DFT results

GGA-PBEsol predicts that In5Ga3NAs7 (R3, no. 146) has an excess enthalpy over a mechanical mixture of R3 Ga8NAs7 and R3 In8NAs7 of 40.82 meV atom⁻¹.